formula  functional  remark  result
one Co adatom on freestanding perfect 1H-WSe2 monolayer with the in-plane lattice expanded by 6% biaxially  HSE06+rVV10 on r2SCAN+rVV10 geometries  the same calculation in r2SCAN+rVV10 missed its lab check; may not be converged  transition-state energy for penetration relative to the free atom -0.96 eV
single Ru atom on defective monolayer h-BN (divacancy, free-standing)  RPBE on r2SCAN+rVV10 geometries  the same calculation in r2SCAN+rVV10 missed its lab check; the saddle is unconfirmed  transition-state energy for penetration relative to the free atom -6.39 eV; transition-state energy of through-layer migration, adatom on the pristine layer as reference -6.05 eV